[r2SCAN+rVV10] t-phase ZrO2 (space group P42/nmc) with 3.12 cation% Sr and 3.12 cation% Mo, zero external stress, random alloy modelled by one Zr30SrMoO64 SQS: average effective coordination number of Sr = 7.9, mean bond distance of Sr to its bonded neighbours = 2.427 Å, average effective coordination number of Zr = 6.6, mean bond distance of Zr to its bonded neighbours = 2.152 Å, average effective coordination number of Mo = 4.0, mean bond distance of Mo to its bonded neighbours = 1.795 Å
[transition-state theory on rev-vdW-DF2//r2SCAN+rVV10] amorphous Si3N4 with 4.3 NH2 and 4.3 NH per nm², MoCl5 adsorbed on a full inhibitor layer of 1,2,4-triazole (bound by triazole + NH2* → C2H2N3* + NH3; 3.4 per nm²), 1.16 nm² cell (remark: not checked against measurements; one patch of a glass that a learned potential made; the slab has a lower form; with estimated vibrations): Arrhenius activation energy of molecular desorption at 400 °C = 1.33 eV, log10[k_des,mol (s⁻¹)] at 250 °C = 6.2, log10[k_des,mol (s⁻¹)] at 400 °C = 9.1, log10[k_des,mol (s⁻¹)] at 550 °C = 10.9
[ωB97M-V//ωB97X-D3(BJ)] Cl⁻ formation from gas-phase WSCl⁻ by neutral loss of WS (remark: not checked against measurements; a ground state's spin is unsure): dissociation energy at 0 K = 3.31 eV
[PBE0-D3(BJ)] gas-phase reaction AsH2(OMe) → AsH3 + HCHO: transition-state imaginary wavenumber (magnitude) = 1084 1/cm, transition-state C-H bond length (bond being broken) = 1.300 Å, transition-state As-O bond length (bond being broken) = 2.163 Å, transition-state As-H bond length (bond being formed) = 1.740 Å
[r2SCAN+rVV10] a free-standing (011) film of 8 cation layers cut from polar orthorhombic (Pca21) HfO2, polar axis c, 1×2 cell, with 3 × (OH⁻ added on the positive face and H⁺ added on the negative face) per 74 Å² cell (remark: not checked against measurements; it may have no barrier to the lower form; only metastable): average bond length d_avg of O coordinated to 2 metal atoms at the surface with positive polarization charge = 1.97 Å, mean QTAIM charge of O with 2 nearest-neighbour cations at the polarisation's positive face = -1.26 e, average bond length d_avg of O coordinated to 3 metal atoms at the surface with positive polarization charge = 2.10 Å, mean QTAIM charge of O with 3 nearest-neighbour cations at the polarisation's positive face = -1.29 e, mean bond distance of OH with 1 neighboring cation at the surface with positive polarization charge = 1.94 Å, average Bader charge of OH coordinated to 1 cation on the positively polarized surface = -0.63 e
[r2SCAN+rVV10] Si(100)(2×1)-F, one F atop each dimer atom, etch step (*Si)2SiF2 + F(g) → (*Si)SiF3 + *Si• (F• breaking the Si-Si back bond; once the site has reacted with 1 F2), surface unit cell of 1.18 nm² (remark: its electronic state is in doubt): ΔE_ZPE for the reaction, from isolated reactants to product = 0.07 eV
[r2SCAN+rVV10] a shorted capacitor of wurtzite Al0.67Sc0.33N (0001) between Zr-ended ZrN(111) electrodes, 8 cation planes thick, ordered alloy with zigzag chains of the rarer cation, rock-salt ZrN strained to fit the film, abrupt single-domain model (remark: not checked against measurements): through-thickness electric field in the film (positive along P, negative against it) = -2.5 MV/cm
[r2SCAN-D4/SMD//B3LYP-D4] Si(NHSiH3)(OSiH3)(OH)-NHSiH3 + OH⁻ reaction in water (Si–N cleavage, silicon oxynitride cluster model), plus 3 explicit H2O, etchant conc. 1 M, proceeding associatively (remark: this method missed its lab check; in ωB97M-V/SMD it lies below a neighboring minimum, so is no barrier from that side): ΔG(TS3, Si–N cleavage) vs. separated reactants at 25 °C = 24.0 kJ mol⁻¹
[LDA] wurtzite GaN alloyed with Zn and Hf at 16.7% and 16.7% of the cation sites, respectively, film orientation (0001), 0% biaxial strain, Ga32Zn8Hf8N48 simulation cell, one quasi-random structure (remark: not checked against measurements): longitudinal acoustic velocity along c (open circuit) = 6.44 km s⁻¹
[GGA-PBEsol] wurtzite AlN alloyed with Ca and Zr at 16.7% and 16.7% of the cation sites, respectively, film orientation (0001), -3% biaxial strain, Al32Ca8Zr8N48 simulation cell, one quasi-random structure (remark: not checked against measurements): a-axis lattice constant = 3.211 Å, c-axis lattice constant = 5.300 Å
[r²SCAN] H at an O vacancy site in amorphous In Ga oxide with In and Ga in the atomic ratio 1:5, H attached to both Ga (1.67 Å) and In (2.08 Å), 2.50 Å from the closest O, charge state q = -1 (remark: a learned potential made the glass; this method's wavenumbers just missed their lab check): highest-frequency H vibrational mode (harmonic) = 1547 1/cm, net charge on H by Bader partitioning = -0.48 e
[rev-vdW-DF2] Al(CH3)2 on Mo(110) (remark: some starts fell apart, so it may be short-lived): net Bader charge of the adsorbate = 0.14 e, work-function difference between the surface with and without the adsorbate, one adsorbate per 1.12 nm² = -0.24 eV, highest adsorbate normal-mode frequency (harmonic approximation) = 3028 1/cm
[B3LYP-D4/C-PCM] first transition state in the aqueous cleavage of the Zr-N bond of Zr(OH)3-NHZr(OH)3 (a cluster model of the oxidised surface of a nitride of Zr) by HF, 3 further explicit waters, etchant at 1 mol/L, a path on which the metal first binds the new group; at this point: Zr-F forms: Zr–N distance to the leaving group = 2.207 Å, unsigned wavenumber of the imaginary mode = 108 1/cm, incipient Zr–F bond length = 3.006 Å, angle θ between the incipient bond and the bond to the leaving group (LG) = 70 °
[LC-ωPBE-D3(BJ)/SMD//B3LYP-D4] the aqueous cleavage of the Si-N bond of Si(NH2)2(OH)-NHSiH3 (a cluster model of silicon nitride) by OH⁻, 1 further explicit water, etchant at 1 mol/L, associative path (remark: this method missed its lab check; the change with temperature is unreliable; with so few waters the separated reactants lie too high, so the etchant seems too reactive; ωB97M-V's Si-N barriers are far below those from measured etch rates): log10 of the Eyring rate constant per bond (s⁻¹) at 80 °C and 1 M etchant = 4.5
[r2SCAN+rVV10] Au/h-BN free-standing monolayer with a pentagon-heptagon grain boundary, tilt angle 21.8°, homoelemental B-B bonds (one Au atom), adsorption from the upper side, relaxed (remark: this method missed its lab check): signed height from the midplane of the layer, positive above = 2.28 Å
[a collision-limit estimate on r2SCAN-D4//PBE0-D3(BJ)] the gas-phase reaction SiH2(CO) → SiH2 + CO (remark: not checked against measurements): maximum possible log10 k∞ at 200 °C, k∞ in s⁻¹ = 0.3, maximum possible log10 k∞ at 300 °C, k∞ in s⁻¹ = 3.1, maximum possible log10 k∞ at 400 °C, k∞ in s⁻¹ = 5.1